Computed values

- gas-phase reaction Rh(C5Me5)(chd) → Rh(C5Me5) + chd, chd: 1,3-cyclohexadiene: CCSD(T)//PBE0-D3(BJ) (remark: not checked against measurements) bond dissociation enthalpy at 298 K 375.0 kJ/mol
- a single Mo adatom on Ag(111), unreacted with the surface: PBEsol (remark: the same calculation in r2SCAN+rVV10 missed its lab check) binding energy against the free atom (positive if bound) 2.24 eV
- aqueous [Zr(O2)2(H2O)4], distorted dodecahedral, singlet, ligand bound by 4 O; ligand, in any protonation state: peroxide: B3LYP-D4/C-PCM with no outer waters O-H bond length of the most positive H 0.971 Å, zero-point energy 283.0 kJ/mol, coordination number of Zr 8
- rupture of the Si–Si bond in Si(SiH3)F2-SiH3 (a cluster representing silicon) by hydrolysis in aqueous medium with HF as promoter, associative pathway, 3 additional explicit waters, etchant concentration 1 mol/L: ωB97M-V/C-PCM//B3LYP-D4 (remark: this method missed its lab check; the change with temperature is unreliable) log10 of the Eyring rate per bond in s⁻¹ (80 °C, 1 mol/L of etchant) -5.5
- C2H4 on OH/H-terminated Si(100)-(2×1), one of each per dimer, with the OH groups all on one side of the dimer row, 0.85 intact molecules per nm²: HSE06-D3//r2SCAN+rVV10 (remark: not checked against measurements; at best metastable, as a reacted form is lower in r2SCAN+rVV10) adsorption energy (negative if bound) -0.33 eV
- solid Pd(C8H8F6NO2)2 (C8H8F6NO2 has SMILES COCCN=C(C=C([O-])C(F)(F)F)C(F)(F)F), molecular crystal, SG P-1, 2 f.u./primitive cell, disordered structure treated as ordered: rev-vdW-DF2 density 2.009 g/cm³
- the 180° domain wall on (100) in polar orthorhombic (Pca21) Hf0.5Zr0.5O2, with the tetragonal pattern reversed and the polar layers in register, cations ordered in planes that alternate along a: HSE06 on r2SCAN+rVV10 geometries (remark: not checked against measurements) wall energy 294.8 mJ/m², barrier for the whole wall to move one step (with oxygen crossing the cation plane) 48.7 mJ/m²
- wurtzite GaN (P63mc, #186), Ga_N center, net spin moment: 3 μB for charge +1, 2 μB for charge 0: DD-r2SCAN (remark: such barriers missed their lab check, and real ones can be far lower) Marcus capture barrier (electron capture at charge +1) 0.25 eV, classical capture barrier from the configuration-coordinate curves (hole capture at charge 0) 1.82 eV, Marcus capture barrier (hole capture at charge 0) 1.34 eV
- the gas-phase reaction Al(acac)I2 → Al(CH3C(O)CHC(CH2)O)I + HI, acac: acetylacetonate: r2SCAN-D4//PBE0-D3(BJ) (remark: not checked against measurements) reaction enthalpy at 298 K 284.2 kJ/mol
- clean Ru(0001) surface, dicarbonyl(cyclopentadienyl)(ethyl)ruthenium adsorbed on a full inhibitor layer of acetic acid (bound by AcOH → C2H3O2* + ½ H2; 7.6 per nm²), less one molecule per cell,, slab cell with a surface area of 1.57 nm²: rev-vdW-DF2//r2SCAN+rVV10 (remark: not checked against measurements) molecular adsorption energy (negative if bound) -0.43 eV
- hydroxylated α-Al2O3(0001) slab carrying 15.3 bridging OH groups per square nanometer of surface, Cl atom (in Cl2Zr; bonded to Zr; accepting an H bond from O) of the adsorbed product of the step O-H* + O-ZrCl3* → (O)2ZrCl2* + HCl (earlier: ZrCl4 binds at O-H and loses Cl as HCl), adsorbed at an areal density of 0.73/nm²: r2SCAN ΔSCF on r2SCAN+rVV10 geometries (remark: its lab check passed, but had no case like this; the product may have lower forms) core-level Cl 2p3/2 binding energy (from the vacuum level of the adsorbate-free surface, calibrated to one measured line) 202.67 eV
- the gas-phase protolysis TiF4 + (CH3)2NNH2 → Ti(CH3N(CH3)NH)F3 + HF: CCSD(T)//ωB97X-D3(BJ) (remark: the same calculation in ωB97M-V missed its lab check on activation energies; the saddle lies below the separated products; its basis overbinds saddles with such heavy atoms, so the barrier is probably too low) activation enthalpy at 298 K (from separated reactants, singlet path) 8.0 kJ/mol
- amorphous TiO2 with 4.1 OH/nm², reaction [C5H5N]H* + HfCl4 → [C5H5N]HfCl3* + HCl at a full inhibitor layer of pyridine (bound by pyridine + H* → C5H6N*; 1.4 per nm²), less one molecule per cell,, slab cell with a surface area of 1.46 nm²: rev-vdW-DF2//r2SCAN+rVV10 (remark: not checked against measurements; one patch of a glass that a learned potential made) transition-state energy (relative to the separated reactants) 0.69 eV, activation barrier (from the adsorbed state) 2.73 eV, reaction energy (from the separated reactants to the separated products) 0.05 eV
- (0001) surface of wurtzite CoO bearing 5.7 bridging OH groups per square nanometre, representing cobalt native oxide, reaction Ru(EtCp)2 → C14H17Ru* + H* (by C-H scission; Ru(EtCp)2 = bis(ethylcyclopentadienyl)ruthenium) at a full inhibitor layer of butanethiol (bound by BuSH + OH* → C4H9S* + H2O; 5.7 per nm²), slab cell with a surface area of 1.40 nm²: optB88-vdW//r2SCAN+rVV10 (remark: not checked against measurements; from a constrained structure, not a true saddle; this method nearly closes the oxide's gap) transition-state energy (relative to the separated reactants) 6.09 eV, activation barrier (from the adsorbed state) 6.78 eV, shift of the transition-state energy by the inhibitor (inhibited less uninhibited surface, each at its best site) 6.11 eV
- Mo(CH2CHCH2)4(ads) on Mo(110): r2SCAN+rVV10//rev-vdW-DF2 (remark: the same calculation in rev-vdW-DF2 missed its lab check) adsorption energy (negative if bound) -2.95 eV, formation energy (against Mo(s), CH4(g) and H2(g)) 11.90 eV
- amorphous mixed oxide of indium, gallium and zinc in the atomic proportions 4:1:1, O atom (neighbours Ga at 1.85 Å (which has 4 O), In at 2.16 Å (6 O), In at 2.16 Å (5 O); 2.09 Å from the defect) at an O vacancy (charge +2; the missing O was bonded to 2 In and 1 Ga; nearest metals In at 2.1 Å, In at 2.2 Å, Ga at 2.2 Å, In at 3.2 Å and In at 3.9 Å): LAK ΔSCF on r2SCAN geometries (remark: not checked against measurements; a learned potential made the glass; without the cell's charged background, about 0.2 eV higher per unit of positive charge) core-level O 1s binding-energy shift (relative to its element's mean in the defect-free film) 0.60 eV
- initially bare amorphous HfO2, after replacing 7.5 O per nm² by 2 F each, 1.20 nm² cell: HSE06//r2SCAN+rVV10 (remark: a rebuilt layer, which a real surface needn't reach; one patch of a glass that a learned potential made; the slab may be too thin) shift of the vacuum level from the unmodified surface (against the potential deep in the slab) 1.74 eV
- C2H5* → CH3* + CH2* on Cu(111): rev-vdW-DF2 (remark: this method missed its lab check) activation barrier from the adsorbed reactant 1.55 eV
- YMgAg (P-62m), r2SCAN structure: r2SCAN + SOC + Boltzmann transport with a constant mean free path (remark: the same calculation in r2SCAN missed its lab check; so anisotropic that a polycrystal's value can lie far from the mean) ordinary weak-field Hall coefficient at 295 K (negative if electron-like) (field along a) 1.59 ×10⁻¹⁰ m³/C, ordinary weak-field Hall coefficient at 295 K (negative if electron-like) (field along c) 5.30 ×10⁻¹⁰ m³/C, ordinary weak-field Hall coefficient at 295 K (negative if electron-like) (averaged over directions) 2.83 ×10⁻¹⁰ m³/C
- CNH* dissociation into NH* and C* on W(110): harmonic transition-state theory on optB88-vdW//rev-vdW-DF2 (remark: the same calculation in rev-vdW-DF2 missed its lab check on barriers) log10 of the forward rate constant in s⁻¹ (200 °C) 4.1, log10 of the forward rate constant in s⁻¹ (300 °C) 5.7, log10 of the forward rate constant in s⁻¹ (400 °C) 6.8, log10 of the backward rate constant in s⁻¹ (300 °C, per site at unit coverages) -5.4
- the transition state for diffusion of O into the Si-terminated TaSi2(10-12) surface, 1.0 O atoms/nm², between its most stable site on the surface and that up to 2.15 Å deep: rev-vdW-DF2 vibrational frequency of O in the fixed host (lower of two modes across the path) 362 cm⁻¹, vibrational frequency of O in the fixed host (higher of two modes across the path) 674 cm⁻¹
- the gas-phase reaction BMe2(NHEt) → BHMe2 + HN=CHMe: transition-state theory on CCSD(T)//PBE0-D3(BJ) (remark: not checked against measurements) log10 of the high-pressure rate constant in s⁻¹ (200 °C) -13.3, log10 of the high-pressure rate constant in s⁻¹ (300 °C) -8.7, log10 of the high-pressure rate constant in s⁻¹ (400 °C) -5.4
- gaseous NiCpH, name: (cyclopentadienyl)hydridonickel: B2GP-PLYP-D3(BJ)//ωB97X-D3(BJ) (remark: the singlet is spin-contaminated, so the true gap is probably about twice this) electronic energy of the singlet relative to the triplet 0.43 eV
- zincblende Si0.5Ge0.5, H_i–O_i, an ordered alloy, charge -1, Cs symmetry, local vibrational mode: the 6th highest of 8, mostly of atoms other than the defect's H and O: r²SCAN isotope shift of the harmonic wavenumber (³⁰Si in place of ²⁸Si at a Si 1.60 Å from the defect's H) -10.7 cm-1